Calculated properties

CaHfPt (P4/nmm) was studied in r2SCAN meta-GGA, where its R(450 nm) equals 34 %, its R(550 nm) equals 50 %, its R(633 nm) equals 51 % and its R(650 nm) equals 49 %.
MnRh₅In₄ (P4/mmm) was studied in r2SCAN meta-GGA, where its R(450 nm) equals 44 %, its R(550 nm) equals 51 %, its R(633 nm) equals 55 % and its R(650 nm) equals 55 %.
Within r2SCAN meta-GGA, RuRh4Ga5 (P4/mmm) is found to have a R(450 nm) of 45 %, a R(550 nm) of 46 %, a R(633 nm) of 47 % and a R(650 nm) of 47 %.
Ti₁₀Sb₇ (P-31m) was studied in r2SCAN meta-GGA, where its R(450 nm) equals 41 %, its R(550 nm) equals 45 %, its R(633 nm) equals 50 % and its R(650 nm) equals 51 %.
Within r2SCAN meta-GGA, LaIr₄In₂Ge₄ (I-42m) is found to have a R(450 nm) of 47 %, a R(550 nm) of 49 %, a R(633 nm) of 43 % and a R(650 nm) of 42 %.
TaMoCo₄ (F-43m) was studied in r2SCAN meta-GGA, where its R(450 nm) equals 58 %, its R(550 nm) equals 58 %, its R(633 nm) equals 59 % and its R(650 nm) equals 59 %.
V5Mo4Ru (P4/mmm) was studied in r2SCAN meta-GGA, where its R(450 nm) equals 58 %, its R(550 nm) equals 60 %, its R(633 nm) equals 61 % and its R(650 nm) equals 61 %.
Within r²SCAN+U, CuNiO₂ (P6₃/mmc) is found to have a R(450 nm) of 9 %, a R(550 nm) of 20 %, a R(633 nm) of 34 % and a R(650 nm) of 34 %.
Within r2SCAN meta-GGA, Mg₅Rh₄Pd (P4/mmm) is found to have a R(450 nm) of 53 %, a R(550 nm) of 59 %, a R(633 nm) of 62 % and a R(650 nm) of 61 %.
Sc2Ni3IrSi4 (P-4m2) was studied in r2SCAN meta-GGA, where its R(450 nm) equals 48 %, its R(550 nm) equals 46 %, its R(633 nm) equals 49 % and its R(650 nm) equals 50 %.
Within r2SCAN meta-GGA, TiCo₃Ir₂Al₂ (P-4m2) is found to have a R(450 nm) of 52 %, a R(550 nm) of 53 %, a R(633 nm) of 56 % and a R(650 nm) of 55 %.
Within r2SCAN meta-GGA, Mg₆Pd₂Sn (Immm) is found to have a R(450 nm) of 68 %, a R(550 nm) of 73 %, a R(633 nm) of 74 % and a R(650 nm) of 74 %.
Within r2SCAN meta-GGA, U2IrC2 (I4/mmm) is found to have a R(450 nm) of 51 %, a R(550 nm) of 49 %, a R(633 nm) of 53 % and a R(650 nm) of 54 %.
Within r2SCAN meta-GGA, MgHf₃In₄ (Pmna) is found to have a R(450 nm) of 53 %, a R(550 nm) of 55 %, a R(633 nm) of 55 % and a R(650 nm) of 55 %.
Y₃Ni₄B₄C₃ (I4/mmm) was studied in r2SCAN meta-GGA, where its R(450 nm) equals 52 %, its R(550 nm) equals 50 %, its R(633 nm) equals 51 % and its R(650 nm) equals 51 %.
ScHfGa2 (Amm2) was studied in r2SCAN meta-GGA, where its R(450 nm) equals 34 %, its R(550 nm) equals 46 %, its R(633 nm) equals 47 % and its R(650 nm) equals 48 %.
Within r2SCAN meta-GGA, Ta2NbMo (Fm-3m) is found to have a R(450 nm) of 51 %, a R(550 nm) of 49 %, a R(633 nm) of 53 % and a R(650 nm) of 54 %.
BaRhSi₃ (I4mm) was studied in r2SCAN meta-GGA, where its R(450 nm) equals 43 %, its R(550 nm) equals 49 %, its R(633 nm) equals 59 % and its R(650 nm) equals 60 %.
Sr3Pd2Ge4 (C2/m) was studied in r2SCAN meta-GGA, where its R(450 nm) equals 41 %, its R(550 nm) equals 46 %, its R(633 nm) equals 40 % and its R(650 nm) equals 40 %.
Au2TiAl (P4/mmm) was studied in r2SCAN meta-GGA, where its R(450 nm) equals 53 %, its R(550 nm) equals 54 %, its R(633 nm) equals 51 % and its R(650 nm) equals 51 %.
CaCu₄P₃ (P4/mmm) was studied in r2SCAN meta-GGA, where its R(450 nm) equals 40 %, its R(550 nm) equals 34 %, its R(633 nm) equals 32 % and its R(650 nm) equals 32 %.
hcp Cd was studied in r2SCAN meta-GGA, where its R(450 nm) equals 86 %, its R(550 nm) equals 84 %, its R(633 nm) equals 77 % and its R(650 nm) equals 74 %.
Mg₄Zr₃ (I4/mmm) was studied in r2SCAN meta-GGA, where its R(450 nm) equals 56 %, its R(550 nm) equals 59 %, its R(633 nm) equals 59 % and its R(650 nm) equals 59 %.
NiIr₃Ge₄ (Pm) was studied in r2SCAN meta-GGA, where its R(450 nm) equals 45 %, its R(550 nm) equals 46 %, its R(633 nm) equals 46 % and its R(650 nm) equals 47 %.